## Cs2AuInCl6 in P4/mmm
PET-OMAD-S (machine-learned potential) results
E$_f$: -1.30 eV atom⁻¹

## ordered Ta$_{0.25}$Nb$_{0.75}$Sb in Cm, No. 8
MACE-MPA-0+D3(BJ) (machine-learned potential) results
E$_f$: -0.13 eV atom⁻¹

## STeW in R3m, No. 160, R3m order with 55% unlike pairs
vdW-DF-C09 results
remark: doubtful: it includes the strain energy of another functional's geometry
E$_f$: -0.48 eV atom⁻¹

## O$_2$SnZn in P4/nmm, No. 129
r²SCAN+D3(BJ) results
remark: doubtful: it includes the strain energy of another functional's geometry
E$_f$: -1.35 eV atom⁻¹